Simulation summary

| Compound | Symmetry | Case | Method | Remark | Result | experiment |
|---|---|---|---|---|---|---|
| AgScGeO4 | I-4, tetragonal | - | PBEsol | - | formation energy -1.92 eV/atom | - |
| MgCd2S2Te | P3m1 | at 3 GPa | HISS | - | V/N 26.0 Å³ per atom | - |
| InGaPSb | R3m | +3.6% uniaxial strain along [0001] | PBEsol | - | V/N 27.5 Å³ per atom | - |
| ordered CuInS1.5Te0.5 | C2, monoclinic | sheared by +3.6% between the [100] and [010] axes | HSE06 | - | calculated minimum direct band gap 1.123 eV; E_strain 3.411 meV atom⁻¹; σ_shear 1.283 GPa | - |
| ordered CoPSe0.5S0.5 | P2_1, monoclinic | - | PET-OMat-S+D3(BJ) (machine-learned potential) | - | V/N 13.4 Å³ per atom | - |
| LiInP | P-3m1 | - | PBEsol on HSE06 bands+SOC | - | direction-averaged μ_e at 300 K 163.6 cm²/(V s); electron mobility perpendicular to the c axis at 300 K 142.2 cm²/(V s); mobility of electrons parallel to the c axis at T = 300 K 206.2 cm²/(V s); μ_h (300 K, directional average) 236.5 cm²/(V s); hole mobility in the ab plane at 300 K 76.88 cm²/(V s); hole mobility μ_h along [001] at 300 K 555.6 cm²/(V s) | - |
| WRu2Zn | Fm-3m, cubic | - | HSE06 | without LO-TO splitting | ω_max(Γ) 260 cm⁻¹ | - |
| Al2PAs | Pmc21 | at 6 GPa | PBEsol | without LO-TO splitting | ω_max(Γ) 464 cm⁻¹ | - |
| Na2La4Ta2S11O | P1 | - | r2SCAN | - | ρ 4.860 g cm⁻³; ⟨d_NN⟩ 2.480 Å; lattice parameter along the a axis 6.511 Å; lattice constant b 7.264 Å; c 9.626 Å; average nearest-neighbor distance for oxygen atoms 1.867 Å | - |
| Sn2Ge4SiC | Fmm2, orthorhombic | - | vdW-DF2 | - | calculated E_gap 0.00 eV | - |
| K2HgSnSe4 | I-42m | +3% biaxial strain in the (001) plane | HSE06 | - | calculated E_gap 2.45 eV | unstrained K2HgSnSe4 (tetragonal): band gap = 2.01 eV |
| Ca2LaGaN | P4/mmm, tetragonal | - | PET-MAD-S 1.6 (machine-learned potential) | - | incompressibility 61 GPa | - |
| zinc-blende beryllium sulfide | - | - | PET-OMat-S+D3(BJ) (machine-learned potential) | - | V/N 14.0 Å³ per atom | - |
| KNa2Sb | Fm-3m | - | PBEsol | - | V/N 28.4 Å³ per atom | - |
| Ta3Ir6Cu2Au | Immm, orthorhombic | - | LDA | - | D(E) averaged from about 0.4 eV below to about 0.4 eV above E_F 0.585 states/eV per atom | - |
| RbAlPH | P6_3mc, hexagonal | -1.5% equibiaxial strain in (0001) | PET-OMAD-S (machine-learned potential) | without LO-TO splitting | ω_max(Γ) 1653 cm⁻¹ | - |